{"formula": "hafnium titanate", "sg": "I-4m2, No. 119", "case": "(1,1) superlattice", "xc": "DFT (LDA)", "⟨ε_∞⟩": 5.438, "long-wavelength refractive index n_∞ averaged over polarisation directions": 2.332, "linear birefringence (e-ray index minus o-ray index)": -0.145, "expt.": "HfTiO4 (orthorhombic, Pbcn): refractive index = 2.2 (film, at 550 nm, annealed, XPS Hf:Ti 0.38:0.62)"}
{"formula": "MoSe4W", "sg": "P-6m2, No. 187", "xc": "PBE+D3(BJ)", "⟨ε_∞⟩": 13.73, "long-wavelength refractive index n_∞ averaged over polarisation directions": 3.705}
{"formula": "anatase hafnium oxide", "sg": "I4_1/amd, No. 141", "xc": "DFT (LDA)", "⟨ε_∞⟩": 4.091, "expt.": "HfO2 (phase not stated): electronic permittivity = 4 (from refractive index squared)"}
{"formula": "Mo2S2SeTe", "sg": "R3m, No. 160", "case": "(1,1) superlattice", "xc": "PBE+D3(BJ)", "remark": "doubtful", "⟨ε_∞⟩": 15.56, "long-wavelength refractive index n_∞ averaged over polarisation directions": 3.944}